formula, space group, system, theory, result
KNa2BN2, I4/mmm, neutral N vacancy, DFT (r2SCAN), net moment change per monovacancy (ΔM_vac) 1 μ_B
Fe3Ni12Ge(001), #123, -, RPBE, RPBE adsorption energy of H -0.36 eV; energy of adsorption of OH (GGA-RPBE) -0.16 eV; H adsorption energy minus OH adsorption energy (RPBE) -0.20 eV
Ag8Bi7RuF32, I4/mmm, -, r2SCAN0, volume per atom 14.8 A^3/atom
BaMn3O6, #12, -, "r2SCAN, with faces that a learned potential relaxed and DFT didn't", "nanoparticle formation energy ΔEf at a size of 5 nm, using slab models relaxed only with a machine-learned interatomic potential -2.217 eV/atom"